First-principles data

Task: estimate the ωB97M-V/SMD//B3LYP-D4 result for the first intermediate in the aqueous cleavage of the W-N bond of WO2(OH)-NHWO2OH (a cluster model of the oxidised surface of a nitride of W) by H3PO4 (3 further explicit waters, etchant at 1 mol/L, a path on which the metal first binds the new group; at this point: with the bond whole and a new group other than water on the metal).
Answer: Wiberg bond order (WBO) of the tungsten–nitrogen bond to the leaving group 0.47, IAO-derived charge of the tungsten center 2.04 e and net atomic charge of the leaving N from IAO population analysis -0.94 e